At the SevenNet-0 (machine-learned potential) level, Ba2CaPbNb4O12 (I4/mmm) (remark: doubtful: the cell and its end members may not have kept one structure) shows an energy of mixing from BaCaNb2O6 and BaPbNb2O6 in the P4/mmm structure of 0.995 meV/atom.